Simulation summary

HSE06 + SOC predicts that the In0.125Ga0.875N/In0.1875Al0.8125N interface on GaN(0001) has an electron barrier from the first layer into the second of 0.662 eV and a calculated first layer's gap of 2.75 eV.
HSE06 + SOC predicts that the In0.875Ga0.125As/In0.625Al0.375P interface on In0.625Al0.375As(001) has an electron barrier from the first layer into the second of 0.956 eV, a hole barrier from the first layer into the second of 0.523 eV, a calculated first layer's gap of 0.362 eV and a calculated second layer's gap of 1.84 eV.
a dielectric-dependent hybrid + SOC gives the KTaO3/BiAl0.5Sc0.5O3 interface on GdScO3(001) (remark: this method failed a lab check: barrier for electrons) an electron barrier from the first layer into the second of 0.120 eV.
HSE06 + SOC gives the Al0.5Ga0.5As0.25Sb0.75/Al0.5Ga0.5Sb interface on Al0.5Ga0.5As0.25Sb0.75(001) an electron barrier from the first layer into the second of 0.0603 eV, a hole barrier from the first layer into the second of -0.184 eV, a calculated first layer's gap of 1.26 eV and a calculated second layer's gap of 1.13 eV.
a dielectric-dependent hybrid + SOC predicts that BaHf0.25Sn0.75O3/SrZr0.75Hf0.25O3 on BaHf0.25Sn0.75O3(001) (remark: this method failed a lab check: barrier for electrons) has an electron barrier from the first layer into the second of 1.46 eV.
HSE06 + SOC predicts that the GaAs0.4375Sb0.5625/In0.125Al0.875As interface on InP(001) has an electron barrier from the first layer into the second of 0.171 eV, a hole barrier from the first layer into the second of 0.815 eV, a calculated first layer's gap of 0.693 eV and a calculated second layer's gap of 1.68 eV.
HSE06 + SOC gives Zn0.4375Cd0.5625Se/MgS0.1875Se0.8125 on InP(001) an electron barrier from the first layer into the second of 1.02 eV, a hole barrier from the first layer into the second of 0.902 eV, a calculated first layer's gap of 1.68 eV and a calculated second layer's gap of 3.61 eV.
HSE06 + SOC predicts that the In0.5625Al0.375Ga0.0625As/GaAs0.0625Sb0.9375 interface on InP(110) has an electron barrier from the first layer into the second of 0.297 eV, a hole barrier from the first layer into the second of -1.05 eV, a calculated first layer's gap of 1.18 eV and a calculated second layer's gap of 0.428 eV.
HSE06 + SOC gives the In0.9375Ga0.0625As/In0.3125Al0.4375Ga0.25As interface on In0.625Al0.375As(001) an electron barrier from the first layer into the second of 0.618 eV, a hole barrier from the first layer into the second of 0.220 eV, a calculated first layer's gap of 0.341 eV and a calculated second layer's gap of 1.18 eV.
HSE06 + SOC gives the In0.6875Al0.3125P/MgS interface on Ge(110) (remark: this method failed a lab check: barrier for electrons) an electron barrier from the first layer into the second of 0.374 eV.